Calculated properties

Compound	Case	Functional	Remark	Film thickness from the topmost atom of the uncoated substrate to the topmost atom of the monolayer, ignoring hydrogen [Å]
pristine m-ZrO2(-111)	ordered monolayer of the thiol C2H6S (R-SH → RS* + H*, R = ethyl, H* on a surface anion), 1-molecule cell, 2.25 molecules/nm²	rev-vdW-DF2	this kind of calculation missed its lab check	2.4
adsorbate-free Ir(111) surface	ordered monolayer of the phosphonic acid C8H19O3P (R-PO(OH)2 → RPO3H* + ½ H2, R = octyl), 1-molecule cell, 3.93 molecules/nm²	rev-vdW-DF2	this kind of calculation missed its lab check	9.8
bare (101) surface of anatase TiO2	ordered monolayer of the alcohol C8H18O (R-OH → RO* + H*, R = octyl, H* on a surface anion), 2-molecule cell, 3.45 molecules/nm²	rev-vdW-DF2	this kind of calculation missed its lab check; protons moved, so the layer isn't quite the equation's product	7.5
adsorbate-free Ru(0001) surface	ordered monolayer of the phosphonic acid C4H11O3P (R-PO(OH)2 → RPO3H* + ½ H2, R = butyl), 1-molecule cell, 3.97 molecules/nm²	rev-vdW-DF2	this kind of calculation missed its lab check	6.7
bare rutile SnO2(110)	ordered monolayer of the thiol C8H18S (R-SH → RS* + H*, R = octyl, H* on a surface anion), 2-molecule cell, 3.11 molecules/nm²	rev-vdW-DF2	this kind of calculation missed its lab check; sensitive to the slab's thickness	6.7
adsorbate-free W(110) surface	ordered monolayer of the carboxylic acid C7H6O2 (R-COOH → RCOO* + ½ H2, R = phenyl), 2-molecule cell, 4.72 molecules/nm²	rev-vdW-DF2	this kind of calculation missed its lab check	6.9
adsorbate-free Ag(111) surface	ordered monolayer of the thiol C2H6S (R-SH → RS* + ½ H2, R = ethyl), 2-molecule cell, 5.56 molecules/nm²	rev-vdW-DF2	this kind of calculation missed its lab check; without the metal adatoms that real thiolates bind	4.4
pristine m-WO3(001)	ordered monolayer of the phosphonic acid C10H6F17O3P (R-PO(OH)2 → RPO3H* + H*, R = 1H,1H,2H,2H-perfluorodecyl, H* on a surface anion), 1-molecule cell, 1.84 molecules/nm²	rev-vdW-DF2	this kind of calculation missed its lab check; protons moved, so the layer isn't quite the equation's product	7.8